Simulation summary

Task: estimate the PBEsol result for HfMn₃Fe₃Ge₆ (P2, no. 3) (ε_[100] = -1%, uniaxial).
Answer: near-Fermi-level density of states (DOS, window half-width ≈ 0.4 eV) 0.678 states/eV per atom, spin polarization around the Fermi energy -25.43 %, largest local magnetic moment (spin contribution) 1.775 Bohr magnetons, strain energy per atom 1.144 meV per atom and stress along the uniaxial loading direction (positive for tension) -2.861 GPa